YPd2Ge2 (I4/mmm) was studied in r²SCAN, from the optical spectrum, where its plasma energy of the free electrons equals 5.49 eV.
KYI3 (P6322) was studied in r²SCAN+rVV10, from the optical spectrum, where its plasma energy of the free electrons equals 1.94 eV.
Bi2Ir2O7 (Fd-3m) was studied in r²SCAN, from the optical spectrum, where its plasma energy of the free electrons equals 2.72 eV.
HfSbTe (P4/nmm) was studied in r²SCAN+D4, from the optical spectrum, where its plasma energy of the free electrons equals 4.19 eV.
Within PBE, from the optical spectrum, the magnesium platinum silicide MgPtSi (Pnma) (wavelength: 633, thickness: 10) is found to have a plasma energy of the free electrons of 5.07 eV.
HfHCl (R-3m) was studied in r²SCAN+rVV10, from the optical spectrum, where its plasma energy of the free electrons equals 3.63 eV.
Within r²SCAN, from the optical spectrum, pyrite-type SiAs2 (Pa-3) is found to have a plasma energy of the free electrons of 3.07 eV.
Ba2AcNb7O17 (P2/m) (wavelength: 555, thickness: 200) was studied in r²SCAN, from the optical spectrum, where its plasma energy of the free electrons equals 2.28 eV.
MgPtAl intermetallic (F-43m) was studied in r²SCAN, from the optical spectrum, where its plasma energy of the free electrons equals 7.36 eV.
MgTi3N4 (Cmmm) was studied in r²SCAN, from the optical spectrum, where its plasma energy of the free electrons equals 5.10 eV.
CaZn2 intermetallic (Imma) was studied in r²SCAN, from the optical spectrum, where its plasma energy of the free electrons equals 4.69 eV.
the calcium iridium antimonide CaIrSb (F-43m) (wavelength: 633, thickness: 10) was studied in PBEsol, from the optical spectrum, where its plasma energy of the free electrons equals 4.90 eV.